Calculations on an In atom (bonded to 6 O at 2.10 to 2.51 Å) in amorphous InGaZnO4 with a low mass density of 5.24 g cm⁻³ (defect-free, melt-quenched sample 2) with r2SCAN with semicore states (remark: such values missed their lab check, which had only other elements; a learned potential made the glass) yield a ¹¹⁵In NMR quadrupolar coupling parameter C_Q of 189 MHz.